{"compound": "amorphous Zr61Sr39 oxide", "method": "r2SCAN+rVV10", "remark": "a learned potential made the glass", "density [g/cm3]": 4.957, "modulus of elasticity [GPa]": 86.8, "mean coordination of the cations": 6.31, "average nearest-neighbor bond length [Å]": 2.311, "energy of formation from the elements [eV per atom]": -3.53}
{"compound": "amorphous Zr82Si18 oxide", "method": "r2SCAN+rVV10", "remark": "a learned potential made the glass", "density [g/cm3]": 5.034, "modulus of elasticity [GPa]": 138, "mean coordination of the cations": 6.16, "average nearest-neighbor bond length [Å]": 2.080, "energy of formation from the elements [eV per atom]": -3.53}